DFT results

r2SCAN on HSE06 geometries run on α-Al2O3 [R-3c], interstitial Ni, charge +1, spin 1/2, about Ci symmetry, nucleus: O with 4 Al at 1.88 to 2.05 Å and 1 Ni at 2.01 Å, 2.01 Å from the atom with the most spin, mean of 4 alike finished: quadrupolar coupling constant χ of oxygen-17 = 1.79 MHz, local spin population from Voronoi analysis = 0.035 electrons
RPBE on r2SCAN geometries run on cubic OsAl [No. 221], vacancy-assisted rhodium migration, on the Al sublattice, in a pair with one Al vacancy (remark: not checked against measurements; a lower, disordered structure isn't counted; in the lowest pair an atom of Os has filled the Al vacancy and left its own site empty) finished: impurity–vacancy binding energy (positive if attractive) = 0.85 eV